Computed values

At the transition-state theory on rev-vdW-DF2//r²SCAN+rVV10 level, the reaction Ru(chd)(CO)3 → Ru(chd)(CO)2* + CO* (Ru(chd)(CO)3 = tricarbonyl(1,3-cyclohexadiene)ruthenium) at a full inhibitor layer of butanethiol (bound by BuSH → C4H9S* + ½ H2; 6.1 per nm²), less one molecule per cell, on pristine Cu(111) (1.48 nm² supercell, gas pressure 10 Pa) (remark: not checked against measurements; the product can fall back, so it assumes a further step that takes 1 s; with estimated vibrations) shows a log10 of the net rate per site in s⁻¹ at 150 °C, ignoring competing reactions of -42.0, a log10 of the net rate per site in s⁻¹ at 250 °C, ignoring competing reactions of -36.7 and a log10 of the net rate per site in s⁻¹ at 350 °C, ignoring competing reactions of -33.1.
At the transition-state theory on optB88-vdW//r²SCAN+rVV10 level, the reaction C3H4F3S* → C3H3F3 + S* + H* at a full inhibitor layer of CF3C2H4SH (bound by CF3C2H4SH + OH* → C3H4SF3* + H2O; 3.3 per nm²) on amorphous HfO2 with 6.7 OH per nm² (1.19 nm² cell) (remark: r2SCAN+rVV10 missed its lab check on layers' densities and losses; one patch of a glass that a learned potential made; the loss may only thin the layer; with estimated vibrations) shows a log10 of the net rate per site in s⁻¹ at 150 °C, ignoring competing reactions of -8.2, a log10 of the net rate per site in s⁻¹ at 250 °C, ignoring competing reactions of -4.2, a log10 of the net rate per site in s⁻¹ at 350 °C, ignoring competing reactions of -1.5 and a log10 of the net rate per site in s⁻¹ at 450 °C, ignoring competing reactions of 0.5.
At the transition-state theory on optB88-vdW//r²SCAN+rVV10 level, the reaction O-H* + MoO2Cl2 → O-MoO2Cl* + HCl at a full inhibitor layer of (dimethylamino)dimethyl(3,3,3-trifluoropropyl)silane (bound by SiMe2(C2H4CF3)(NMe2) + H* → SiC5H10F3* + C2H7N; 1.8 per nm²) on a-Al2O3 with a surface OH coverage of 7.2 per nm² (1.11 nm² supercell, gas pressure 10 Pa) (remark: not checked against measurements; from a constrained structure, not a true saddle; one patch of a glass that a learned potential made; the separated products may be too high; the slab has a lower form; with estimated vibrations) shows a log10 of the net rate per site in s⁻¹ at 250 °C, ignoring competing reactions of -6.2, a log10 of the net rate per site in s⁻¹ at 400 °C, ignoring competing reactions of -5.3 and a log10 of the net rate per site in s⁻¹ at 550 °C, ignoring competing reactions of -4.7.
According to transition-state theory on rev-vdW-DF2//r²SCAN+rVV10, the reaction [C4H9Si]H* + Ru(EtCp)2 → [C4H9Si]Ru(EtCp)* + EtCpH (Ru(EtCp)2 = bis(ethylcyclopentadienyl)ruthenium) at a full inhibitor layer of butylsilane (bound by SiH3(nBu) → SiC4H10* + H2; 6.3 per nm²), less one molecule per cell, on pristine Ru(0001) (1.57 nm² supercell, gas pressure 10 Pa) (remark: not checked against measurements; from a constrained structure, not a true saddle; the final products' energy is unknown; the reference layer relaxed to a lower form; with estimated vibrations) has a log10 of the net rate per site in s⁻¹ at 150 °C, ignoring competing reactions of -98.0, a log10 of the net rate per site in s⁻¹ at 250 °C, ignoring competing reactions of -79.6 and a log10 of the net rate per site in s⁻¹ at 350 °C, ignoring competing reactions of -67.0.
At the transition-state theory on optB88-vdW//r²SCAN+rVV10 level, the reaction [C6H5O]* + HfCl4 → Cl* + [C6H5O]HfCl3 at a full inhibitor layer of phenol (bound by phenol + OH* → C6H5O* + H2O; 4.1 per nm²) on a-SiO2 with a surface OH coverage of 4.1 per nm² (1.45 nm² supercell, gas pressure 10 Pa) (remark: not checked against measurements; one patch of a glass that a learned potential made; the slab has a lower form; with estimated vibrations) shows a log10 of the net rate per site in s⁻¹ at 150 °C, ignoring competing reactions of -22.1, a log10 of the net rate per site in s⁻¹ at 250 °C, ignoring competing reactions of -18.1 and a log10 of the net rate per site in s⁻¹ at 350 °C, ignoring competing reactions of -15.3.
According to transition-state theory on r²SCAN+rVV10, the reaction [CH3O]* + Ru(chd)(CO)3 → [CH3O]Ru(chd)(CO)2* + CO (Ru(chd)(CO)3 = tricarbonyl(1,3-cyclohexadiene)ruthenium) at a full inhibitor layer of trimethoxy(propyl)silane (bound by Si(nPr)(OMe)3 → SiC5H13O2* + CH3O*; 1.7 per nm²), less one molecule per cell, on clean TiN(100) surface (1.78 nm² supercell, gas pressure 10 Pa) (remark: not checked against measurements; a spectator ligand has slipped on or left its metal; with estimated vibrations) has a log10 of the net rate per site in s⁻¹ at 150 °C, ignoring competing reactions of -25.1, a log10 of the net rate per site in s⁻¹ at 250 °C, ignoring competing reactions of -20.9 and a log10 of the net rate per site in s⁻¹ at 350 °C, ignoring competing reactions of -17.9.
According to transition-state theory on optB88-vdW//r²SCAN+rVV10, the reaction HfCl4 → HfCl3* + Cl* at a full inhibitor layer of acetone (bound by acetone → C3H5O* + ½ H2; 4.7 per nm²) on pristine W(110) (1.48 nm² supercell, gas pressure 10 Pa) (remark: not checked against measurements; from a constrained structure, not a true saddle; the product can fall back, so it assumes a further step that takes 1 s; the top may be a constrained point on the way into the layer; with estimated vibrations) has a log10 of the net rate per site in s⁻¹ at 150 °C, ignoring competing reactions of -11.7, a log10 of the net rate per site in s⁻¹ at 250 °C, ignoring competing reactions of -12.1 and a log10 of the net rate per site in s⁻¹ at 350 °C, ignoring competing reactions of -12.4.
According to transition-state theory on optB88-vdW//r²SCAN+rVV10, the reaction Mo(CO)6 → Mo(CO)5* + CO* at a full inhibitor layer of pyridine (bound by pyridine → C5H4N* + ½ H2; 4.6 per nm²), less one molecule per cell, on bare Mo(110) (1.54 nm² cell, gas at 10 Pa) (remark: not checked against measurements; from a constrained structure, not a true saddle; the rate leaves out the wait in a deeper state, so may be far too fast; the top may be a constrained point on the way into the layer; with estimated vibrations) has a log10 of the net rate per site in s⁻¹ at 150 °C, ignoring competing reactions of 0.5, a log10 of the net rate per site in s⁻¹ at 250 °C, ignoring competing reactions of -0.3 and a log10 of the net rate per site in s⁻¹ at 350 °C, ignoring competing reactions of -0.7.
At the transition-state theory on HSE06-D3(BJ)//r²SCAN+rVV10 level, the reaction MoO2Cl2 → MoOCl2* + O* on Si(100)-(2×1), with one NH2 and one H on each dimer, and every NH2 on the same side of the row (1.18 nm² cell, gas at 10 Pa) (remark: r2SCAN+rVV10 missed its lab check on sticking probabilities; an approximate top, which may be no true saddle; its electronic state is in doubt; with estimated vibrations) shows a log10 of the net rate per site in s⁻¹ at 150 °C, ignoring competing reactions of 4.3, a log10 of the net rate per site in s⁻¹ at 250 °C, ignoring competing reactions of 4.1, a log10 of the net rate per site in s⁻¹ at 350 °C, ignoring competing reactions of 3.6 and a log10 of the net rate per site in s⁻¹ at 450 °C, ignoring competing reactions of 2.9.
At the transition-state theory on optB88-vdW//r²SCAN+rVV10 level, the reaction MoH(C5H5)2* + H2 → MoH2(C5H5)2* + H* (with that H on an atom that held the fragment, and then MoC10H12 leaves to the gas) on β-Si3N4(0001) with 6.0 OH and 6.0 NH per nm², carrying the product of O-H* + MoCp2H2 → O-MoH(C5H5)2* + H2 (1.50 nm² supercell, gas pressure 10 Pa) (remark: not checked against measurements; an upper limit; the slab has a lower form) shows a log10 of the net rate per site in s⁻¹ at 150 °C, ignoring competing reactions of -13.0, a log10 of the net rate per site in s⁻¹ at 250 °C, ignoring competing reactions of -9.9, a log10 of the net rate per site in s⁻¹ at 350 °C, ignoring competing reactions of -7.8 and a log10 of the net rate per site in s⁻¹ at 450 °C, ignoring competing reactions of -6.3.
According to transition-state theory on optB88-vdW//r²SCAN+rVV10, the reaction C6H9* + H2O → hexyne + OH* at a full inhibitor layer of 3-hexyne (bound by hexyne → C6H9* + ½ H2; 3.4 per nm²) on pristine Co(0001) (1.47 nm² supercell, gas pressure 10 Pa) (remark: r2SCAN+rVV10 missed its lab check on layers' densities and losses; a higher saddle may lie on the way; the loss may only thin the layer) has a log10 of the net rate per site in s⁻¹ at 150 °C, ignoring competing reactions of -7.7, a log10 of the net rate per site in s⁻¹ at 250 °C, ignoring competing reactions of -6.0, a log10 of the net rate per site in s⁻¹ at 350 °C, ignoring competing reactions of -4.9 and a log10 of the net rate per site in s⁻¹ at 450 °C, ignoring competing reactions of -4.0.